GeSnO4 in P21/m
functional: PBEsol
mean distance from Sn to its 4 nearest neighbours: 2.014 Å

trigonal TiMoSiGe in P3m1, periodic 1/1 multilayer
functional: LDA
remark: doubtful: it includes the strain energy of another functional's geometry
energy of formation: -0.3 eV per atom

CdInAlS4, two-dimensional crystal, bilayer, parallel stacking, S over S
functional: r²SCAN+rVV10
remark: doubtful
ionization potential: 5.3 eV

Ga2SeS, sheet, two layers, turned 180°, S over Ga
functional: LDA
remark: doubtful
ionization potential: 5.6 eV